Computed values

We ran HSE06@PBE on the (001) surface of scheelite-type CaMoO4 (space group I41/a) (8.5 Å film) and found that its conduction band minimum below the vacuum level is 3.34 eV.